First-principles data

We ran MACE-MPA-0 (machine-learned potential) on α-ditantalum carbide (P3̄m1) and found that its incompressibility is 296 GPa.

We ran PBEsol on CoNiCu₂ (P3m1) and found that its incompressibility is 194 GPa.